Computed values

| compound | space group | system | method | proportion of bulk bonds up to 3.08 Å long missing from the unrelaxed as-cut structure [%] | fraction of undercoordinated atoms in the ideal bulk-cut structure [%] |
|---|---|---|---|---|---|
| Cu₃Al | Pmmn | free-standing [001] NW (diameter 0.74 nm), 16-atom periodic unit of composition Al₄Cu₁₂, a shorter than b | r²SCAN | 33 | 88 |